Simulation summary

Calculations on the (11-20) surface of Ni2Sn (space group P63/mmc) (8.5 Å film) with HISS (remark: doubtful: it includes the strain energy of another functional's geometry) yield a surface energy σ of 1.6 J m-2.

Calculations on the (001) surface of SrPtH4 (space group Immm) (3.5 Å film) with r²SCAN yield a surface energy σ of 0.3 J m-2.

With HISS, we obtain for the (0001) face of rhombohedral PtPd3Bi8 (space group R-3) (d_slab = 3.9 Å) (remark: doubtful: it includes the strain energy of another functional's geometry) a surface energy σ of 0.3 J m-2.

Calculations on the (100) surface of In4AlAs2Sb3 (space group Imm2) (8.9 Å film) with PET-MAD-S 1.6 (machine-learned potential) yield a surface energy σ of 0.5 J m-2.